DFT results

According to r2SCAN+rVV10, a free-standing (-111) film of 6 cation layers cut from monoclinic (P21/c) ZrO2 (with 2 H2O taken up on each face, doped with 1 Ge for Zr per 44 Å² cell, dopants in the middle layers) (remark: not checked against measurements) has a mean effective coordination number of Ge of 5.6, a mean bond length of Ge of 1.924 Å, a mean Bader charge of Ge of 2.50 e and a mean change in the bond vectors far from the dopants of 0.05 Å.